Computed values

When the N_O defect in amorphous InGaZnO4 (on a threefold-coordinated O site with Ga (1.85, 1.86 Å) and Zn (2.11 Å) neighbors in the pristine host) is calculated with HISS (remark: a learned potential made the glass; not checked against measurements, and a related check on crystals missed; a single hole may be bound too weakly; one site in one model; includes a lasting rearrangement of the glass), the effective correlation energy U is -0.04 eV.